Computed values

Formula	Case	Theory	Remark	Stable charge with the Fermi level at the VBM of amorphous InGaZn4O7 [e]	Stable charge with the Fermi level at the CBM of amorphous InGaZn4O7 [e]
oxygen vacancy near the a-Al$_{2}$O$_{3}$/a-InGaZn$_{4}$O$_{7}$ interface	6.7 Å into the amorphous InGaZn4O7 from interface 2, at a site bonded to 1 Ga + 1 In + 1 Zn	r²SCAN	one site in one model; shallow levels aren't counted; a lower structure may be missing	2	0.00
near-interface O vacancy with 2 N substituted for 2 O beside it, for amorphous HfO$_{2}$ on amorphous InGaZn$_{4}$O$_{7}$	0.6 Å into the amorphous InGaZn4O7 from interface 1	r²SCAN	one site in one model; shallow levels aren't counted; the defect moves or rebonds away from this site; includes a wider rearrangement of the stack	4	2